Computed values

Crystal & Case & Functional & Remark & Result \\
\hline
adsorbate-free Co(0001) & surface Co atom (bonded to 9 Co, and to Cl of the adsorbate; level with the adsorbate-free surface's top heavy atom; one of 3 alike) beside the adsorbed product of the step HfCl4 → HfCl3* + Cl*, 1.19 nm⁻² coverage & RPBE ΔSCF on r2SCAN+rVV10 geometries & its lab check passed, but had no case like this; the product may have lower forms; about the mean of a spin-split line & Co 2p3/2 chemical shift referenced to the substrate's own Co 2p3/2 line -0.20 eV \\
adsorbate-free CoSi$_2$(111) cut to expose an intact Si-Co-Si sandwich layer & surface Co atom (bonded to 7 Si, and to Zn of the adsorbate; 0.6 Å below the adsorbate-free surface's top heavy atom) beside reacted ZnMe2 (split into CH3Zn (on Co) and CH3 (on Si)), 0.91 nm⁻² coverage & PBEsol ΔSCF on r2SCAN+rVV10 geometries & its lab check passed, but had no case like this; other products may be lower & Co 2p3/2 chemical shift referenced to the substrate's own Co 2p3/2 line -0.13 eV \\
H–Si(100)(2×1) with one Si–H bond per dimer atom & Co atom (in C5H5Co; bonded to 5 C, and to 3 Si of the surface) of the adsorbed product of the step Si-H* + CoCp2 → Si-Co(C5H5)* + CpH, 0.85 nm⁻² coverage & PBEsol ΔSCF on r2SCAN+rVV10 geometries & not checked against measurements; the product may have lower forms; about the mean of a spin-split line; less sure for a transition metal in a compound & core-level Co 2p3/2 binding-energy shift (relative to Co bonded to 7 C in gaseous CoCp(CO)2) -2.94 eV \\
clean a-InGaZnO$_4$ slab & Co atom (bonded to 7 C, and to Ga of the surface) of intact adsorbed CoCp(CO)2, 0.86 nm⁻² coverage & PBEsol ΔSCF on r2SCAN+rVV10 geometries & not checked against measurements; one small patch, and a learned potential made the glass; a bond of the surface opens; less sure for a transition metal in a compound & core-level Co 2p3/2 binding-energy shift (relative to Co bonded to 7 C in gaseous CoCp(CO)2) -0.15 eV \\
amorphous Al2O3 with 7.2 OH per nm² & Co atom (bonded to 7 C) of intact adsorbed CoCp(CO)2, coverage 0.90 per nm² & r2SCAN ΔSCF on r2SCAN+rVV10 geometries & not checked against measurements; one small patch, and a learned potential made the glass; the surface is metastable, as it has a lower form; less sure for a transition metal in a compound & core-level Co 2p3/2 binding-energy shift (relative to Co bonded to 7 C in gaseous CoCp(CO)2) 0.14 eV; initial-state part of the Co 2p3/2 shift (relative to Co bonded to 7 C in gaseous CoCp(CO)2) 0.96 eV; final-state (screening) part of the Co 2p3/2 shift (relative to Co bonded to 7 C in gaseous CoCp(CO)2) -0.82 eV \\
clean RuAl(110) slab & Co atom (bonded to 5 C and Co) of intact adsorbed dicobalt hexacarbonyl tert-butylacetylene, 1.00 nm⁻² coverage & PBEsol ΔSCF on r2SCAN+rVV10 geometries & not checked against measurements; at best metastable, as a reacted form is lower; less sure for a transition metal in a compound & core-level Co 2p3/2 binding-energy shift (relative to Co bonded to 5 C and Co in gaseous CCTBA, after adding the adsorbate-free surface's work function) -2.01 eV \\